Crystal  Space group  Case  Theory  Remark  Result
AlTi$_3$C  Pm$\bar{3}$m  +2.25% [110] uniaxial strain, lateral dimensions fixed  r2SCAN meta-GGA  without LO-TO splitting  top zone-centre optical mode 689 1/cm
LiNbO3-type TiZnO$_3$  -  -0.8% [1$\bar{1}$00] uniaxial strain  PET-MAD-S 1.6 (machine-learned potential)  -  elastic strain energy 0.429 meV/atom; tension-positive uniaxial stress -1.778 GPa
PdRuLa$_2$  Amm2  -  DFT (PBEsol)  -  ν$_{VRH}$ 0.383; longitudinal sound velocity v$_l$ (polycrystalline) 3.397 km s⁻¹; transverse elastic wave velocity in the polycrystal 1.481 km s⁻¹; elastic-constant Debye temperature T$_D$ 174.5 K
Be2SiGeP3Sb  P1  -  HSE06 hybrid DFT  -  highest Γ-point phonon frequency of the simulation cell 593.1 1/cm; energy of mixing ΔE$_{mix}$ (reference states: Be$_2$Ge$_2$P$_3$Sb and Be$_2$Si$_2$P$_3$Sb, both in space group C2) 0.500 meV/atom